Computed values

DD-PBE0 gives interstitial N2 in low-density a-InGaZnO4 (5.53 g/cm³) (void-adjacent site average) (remark: a learned potential made the glass; not checked against measurements; a lower hop is often missed; one hop doesn't show how mobile it is) a minimum activation energy for a single N2 diffusion jump in the 0 charge state of 1.85 eV.